Simulation summary

| crystal | symmetry | case | functional | remark | result |
|---|---|---|---|---|---|
| MnAgCuAl | F-43m | - | SOGGA | - | largest spin moment on one atom 3.544 μB; magnetocrystalline anisotropy (positive for an easy axis) 0.000 meV/atom; magnetocrystalline anisotropy per volume (positive for an easy axis) 0.000 MJ/m³; orbital moment of the most magnetic element 0.003 μB |
| Cs2Mn3Te4 | Ibam | - | optPBE-vdW | not the ground state | largest spin moment on one atom 4.279 μB |
| Al4AuPt3Y2 | P-4m2 | Cu_Pt (4-fold site), site fraction 1/12 | PBEsol | - | substitution energy 1.37 eV |
| AuGaZr | F-43m | - | N12 | - | mean electron effective mass 0.23 electron masses |
| BaGa2Ir | R-3m | (11-20) facet, 6.4 Å thick film | HSE12 | doubtful: it includes the strain energy of another functional's geometry | surface energy 1.03 J/m² |
| delafossite CuAlO2 | R-3m | Se substituting for Al, 1 in 7 | HISS | - | theoretical widest gap near the Fermi level 2.523 eV; theoretical gap between filled and empty levels 2.523 eV; net spin moment of the cell 1 μB; largest spin moment on one atom 0.372 μB |
| Rh3Si | I4/mcm | (101) facet, 8.6 Å thick film | HSE06 | doubtful: it includes the strain energy of another functional's geometry | surface energy 2.09 J/m² |
| Nb2Ru | Fmmm | - | vdW-DF3-opt2 | - | volume 16.4 Å³ per atom |
| Cr3V | Cmcm | - | PET-OMat-S (machine-learned potential) | - | bulk modulus 219 GPa |
| Ga3Hf2Ni3Zr | Amm2 | - | MS-B86bl | doubtful: it includes the strain energy of another functional's geometry | formation energy -0.70 eV per atom |
| scandium arsenide (ScAs) | - | film with its surfaces parallel to the (001) planes, ~14 Å thick, outermost Sc replaced by Y | PBEsol | - | work function 3.98 eV |
| Zr4InSiC2 | P-6m2 | - | PBEsol | - | density of states within about 0.4 eV of the Fermi level 0.356 states/eV per atom |
| In2STe2 | Cm | - | DD-r2SCANH | - | theoretical widest gap near the Fermi level 2.296 eV; theoretical gap between filled and empty levels 2.296 eV |
| Pt3S2Se6Zr | P3m1 | - | GFN1-xTB (tight binding) | - | density of states within about 0.4 eV of the Fermi level 0.493 states/eV per atom |
| Cu2HoSi2 | I4/mmm | (100) facet, 7.8 Å thick film | PBEsol | - | mean distance to the nearest neighbour 2.453 Å; distance between the film's outermost nuclei 6.148 Å; shortest distance between two atoms 2.305 Å |
| WP2 | C2/m | (110) surface, 8.7 Å film | HSE06 | - | work function 4.99 eV |
| Al2Ca2Se5 | P-3m1 | - | PBEsol0 | - | theoretical widest gap near the Fermi level 2.350 eV; theoretical gap between filled and empty levels 2.350 eV |
| Ge2S2Se8Sn3 | Cm | two-dimensional structure, 2 monolayers | r2SCAN+D3(BJ) | doubtful | electron affinity 5.65 eV |
| La4Ag3Cu | P4/mmm | (110) surface, 10.5 Å film | HSE06 | doubtful | density of states within about 0.2 eV of the Fermi level 0.748 states/eV per atom |
| AlIn3N2P2 | P3m1 | - | MS-B86bl | - | density of states within about 0.4 eV of the Fermi level 0.065 states/eV per atom |
| GeNi6Te2 | I4mm | P_Te (8-fold site), site fraction 1/8 | r2SCAN+SOC | doubtful: it includes the strain energy of another functional's geometry | substitution energy -1.20 eV |
| AuBa2Sr6 | Fm-3m | - | r²SCAN | - | formation energy -0.21 eV per atom |
| Sc3PdAl3Si2 | P-62m | (10-10) surface, 17.1 Å film | PET-OMAD-S (machine-learned potential) | - | surface energy 1.53 J/m² |
| GeRu3Si2 | P4/mmm | - | r2SCAN+rVV10 | - | density of states within about 0.2 eV of the Fermi level 0.149 states/eV per atom |